According to DFT (r2SCAN), CaPd₂Sn in Fm-3m has a shear modulus of 29 GPa and a Young's modulus of 80 GPa.

According to DFT (r2SCAN), Ba₂S in P-3m1 has a bulk modulus of 18 GPa.

At the DFT-PBEsol level, Ca₂AgSi₂ in C2/m shows a formation energy of -0.51 eV per atom.

According to DFT (r2SCAN), LuBi₃O₆ in R-3 has a formation energy of -1.86 eV per atom.

According to the study of doping limits (r2SCAN, against HSE06's band edges), K₂₇Li₅Si₃₂ in P1 has a p-type doping limit above the valence-band top of 0.82 eV, a n-type doping limit below the conduction-band bottom of 0.60 eV and a lower doping limit of 0.60 eV.

According to DFT (r2SCAN), ScAg₃Hg₂ (0 0 1) in P2₁/m has a surface energy of 0.92 J/m².

According to DFT (r2SCAN), Ti₃Ta₅Ir₈Cu₃Si₈ in Amm2 has a volume of 15.6 Å³ per atom.

According to DFT-PBEsol, Y₃Ge₅Br in Pmmn has a formation energy of -0.88 eV per atom.

According to r2SCAN+U, Co₇RhAs₁₆O₄₈ in C2/m has a magnetic moment of 0.03 μB per atom.

At the DFT (r2SCAN) level, LaRu₂Ge₂ in I4/mmm shows a volume of 18.8 Å³ per atom.

According to DFT (r2SCAN), Ni₇Pt₄Te in Immm has a density of 12.87 g/cm³, an energy above competing phases of 69 meV/atom, a cohesive energy of 4.87 eV/atom and a states at Fermi level of 1.10 per eV per atom.

According to r2SCAN+rVV10, In₆As₂Se₅S in Pm has a density of 5.43 g/cm³, an energy above competing phases of 50 meV/atom, a cohesive energy of 3.30 eV/atom and a states at Fermi level of 0.03 per eV per atom.

At the r2SCAN+rVV10 level, Sr₂YS₃ in C2/m shows a density of 4.06 g/cm³, an energy above competing phases of 37 meV/atom, a cohesive energy of 5.30 eV/atom and a states at Fermi level of 0.29 per eV per atom.

According to DFT (r2SCAN), Al₈Si in I4/mmm has a surface energy of the lowest termination of the easiest face of 0.89 J/m² and a work function of the lowest termination of the easiest face of 4.15 eV.

According to DFT (r2SCAN), LiCuMgSnS₄ in Pc has a magnetic moment of 0.00 μB per atom.

At the hybrid DFT (HSE06) level, Nd₂Si₂O₇ in P-1 shows an electronic permittivity of 3.27, a lowest optical vibration at Γ of 45 cm⁻¹ and a highest vibration at Γ, with the longitudinal shift of 1084 cm⁻¹.